Calculated properties

bcc Fe [Im-3m] (-0.8% uniaxial strain along [111]) was studied in WC, where its N(E) within ~0.2 eV of E_F equals 0.944 states/eV per atom, its average v_F equals 4.278 10⁵ m/s, its DOS spin polarization near E_F equals 41.95 % and its maximum spin magnetic moment on a single atom equals 2.094 Bohr magnetons. As measured, unstrained Fe (Im-3m) has an ordered moment of 2.18 μB (for Fe, spin moment, 3d plus 4s, neutron diffraction). Within r2SCAN+rVV10, W2Mo2SeTe7 [P3m1] (-1% strain applied along the [1-100] axis) is found to have an average transverse strain of 0.212 %. Within PET-OMat-S (machine-learned potential), PbSn4Se5 [I4/m] is found to have a B_0 of 46 GPa. Within SevenNet-0 (machine-learned potential), WVSi4C6 [P3m1] is found to have a C44 of 58.41 GPa, a Hill-averaged Poisson ratio of 0.348, an aggregate compressional wave velocity V_P of 7.582 km/s, an aggregate shear-wave velocity V_S of 3.662 km/s and an elastic Debye temperature θ_D of 552.2 K. GeSi8C [R3m] (on the lattice of SnSi8C) was studied in r2SCAN+SOC, where its theoretical band-gap energy equals 0.00 eV. Within DFT-LDA, Sn3Ge5Se8 [Cm] (Cm atomic arrangement with 25% mixed pairs) (remark: doubtful: it includes the strain energy of another functional's geometry) is found to have an E_f of -0.31 eV atom⁻¹. Within SevenNet-l3i5 (machine-learned potential), Rh2Cu7 [Fmmm] is found to have a lowest zone-center optical phonon frequency (negative if imaginary) of 96.29 1/cm. V4Nb3 [R-3m] (fixed V4Mo3 cell) was studied in SG4, where its theoretical band-gap energy equals 0.00 eV. Nb6FeSn2 [P-62m] was studied in r2SCAN+rVV10, where its average volume per atom equals 18.0 Å3/atom. Pd3Ta2S8 [P-3m1] was studied in PET-OMat-S+D3(BJ) (machine-learned potential), where its E_f equals -0.63 eV atom⁻¹. PtFeGe2O6 [Cmmm] was studied in PBE+U, where its E_f equals -1.65 eV atom⁻¹. Within MGGAC, Ca2MnSe3 [Cmcm] (spins ferromagnetic) is found to have a maximum spin magnetic moment on a single atom of 4.374 Bohr magnetons. YSc2Pd3 [P4/mmm] (-1.6% biaxial strain in the (001) plane) was studied in r2SCAN meta-GGA, where its theoretical band-gap energy equals 0.00 eV. Within GGA-PBEsol, FeRh2Al3 [P4/mmm] is found to have an E_f of -0.86 eV atom⁻¹. Within HSE06 hybrid DFT, YNi4Ga2Al [R-3m] is found to have a theoretical band-gap energy of 0.00 eV. Within LDA+U+SOC, Ba2FePbO6 [Fm-3m] (at 12 GPa) (remark: not the ground state) is found to have a net magnetization of 0.40 μ_B/atom. MgPb2Hg2Te5 [Imm2] was studied in r2SCAN meta-GGA, where its crystal density equals 6.160 g cm⁻³, its average distance from each atom to its closest neighbor equals 2.903 angstrom, its cell parameter a equals 4.752 angstrom, its unit-cell parameter b equals 4.755 angstrom, its length of lattice vector c equals 35.26 angstrom and its average Pb-site bond length (4 nearest neighbors) equals 3.142 angstrom. MgZrPdCd [F-43m] was studied in vdW-DF-cx, where its N(E) within ~0.2 eV of E_F equals 0.513 states/eV per atom and its average v_F equals 4.178 10⁵ m/s. Within r2SCAN meta-GGA, Cd2Zr3O8 [C2/m] (+1% biaxial strain in the (010) plane) (remark: doubtful) is found to have a hole eff. mass (directional harmonic avg.) of 1.690 m₀. HgCd4Se5 [I-4] was studied in PET-OMAD-S (machine-learned potential), where its Voigt–Reuss–Hill shear modulus equals 14.72 GPa, its modulus of elasticity (Hill average) equals 40.28 GPa, its C11 equals 67.00 GPa, its C12 equals 40.84 GPa, its C13 equals 45.63 GPa and its C33 equals 61.95 GPa. Within HSE06 hybrid DFT, YLuN2 [P-3m1] ((0001) plane strained biaxially by +1.2%) is found to have an average volume per atom of 14.3 Å3/atom. Within BLYP, Nb4Ag [Fmmm] is found to have a N(E) within ~0.2 eV of E_F of 0.868 states/eV per atom. Within GGA-PBEsol, Mg3Co4Ga [P4/mmm] is found to have a C13 of 91.14 GPa, a C33 of 140.2 GPa, a C44 of 101.0 GPa, a maximum spin magnetic moment on a single atom of 0.769 Bohr magnetons, a Hill-averaged Poisson ratio of 0.266 and an aggregate compressional wave velocity V_P of 5.740 km/s. Within GGA-PBEsol, BaCdAsF [P4/nmm] (-1.5% strain applied along the [001] axis) is found to have an average volume per atom of 22.6 Å3/atom.